Within PBEsol, the (110) In1 Sc1 Y1 Zn1 surface (#216) (7.5 Å thick film) is found to have a density of states within about 0.2 eV of the Fermi level of 1.054 states/eV per atom.

Ca2AuGa (Amm2) was studied in r2SCAN+SOC, where its density of states within about 0.2 eV of the Fermi level equals 0.732 states/eV per atom and its mean Fermi velocity equals 4.255 10⁵ m/s.

Within r2SCAN, the (110) chalcopyrite copper gallium diselenide surface (#122) (4.0 Å thick film) is found to have an electron affinity of 3.48 eV. When CuGaSe2 (I-42d) is measured, the electron affinity is 4 eV.

Within PBEsol, a neutral Xe interstitial in Yb4Bi3 (I-43d) (28-atom cell, Yb-rich) (remark: doubtful) is found to have a formation energy of 5.98 eV.

Within N12, the point defect Nᵢ× in Ag3 Cu2 La2 (#12) (relative to the pure elements, supercell of 28 atoms) (remark: doubtful: it includes the strain energy of another functional's geometry) is found to have a formation energy of -0.95 eV.

Within HSE06, Mg4 O3 Se1 (#221) (remark: doubtful: the cell and its end members may not have kept one structure) is found to have an energy of mixing from MgO and MgSe in the Fm-3m structure of 552.2 meV/atom.

A sheet of WMo2ReSe8 (Pm) (1 layer) was studied in r2SCAN+D3(BJ), where its density of states within about 0.2 eV of the Fermi level equals 0.344 states/eV per atom.

Within PBEsol, pentamagnesium digallide (#15) is found to have a theoretical band gap of 0.00 eV.

The point defect Vac_Ti× in N1 Sc1 Ti1 (#62) (cell size N_atoms = 24) was studied in PBEsol, where its density of states within about 0.4 eV of the Fermi level equals 0.809 states/eV per atom.

The point defect Y_Rh in A15 Cr₃Rh (#223) (dopant: Y, 12.5%) was studied in r2SCAN+SOC, where its density of states within about 0.4 eV of the Fermi level equals 1.254 states/eV per atom.

Within r2SCAN, the point defect Sn_Pt (next to 6 Te) in Pt2 Te3 (#166) (on 1 of 16 sublattice sites) is found to have a lattice constant a of 4.027 Å, a lattice constant c of 54.62 Å, a mean distance from the doped site to its 6 nearest neighbours of 2.898 Å and a change in volume per atom of 3.138 %.

Within MS1, Ag1 As1 Ni2 O6 (#146) is found to have a theoretical widest gap near the Fermi level of 0.704 eV and a theoretical gap between filled and empty levels of 0.704 eV.